According to r2SCAN meta-GGA, K₂La(NO₃)₅·2H₂O (space group #43) has a mean phonon frequency (K) of 112 cm-1, a mean phonon frequency (La) of 130 cm-1, a mean phonon frequency (N) of 940 cm-1, a mean phonon frequency (H) of 1697 cm-1 and a mean phonon frequency (O) of 461 cm-1.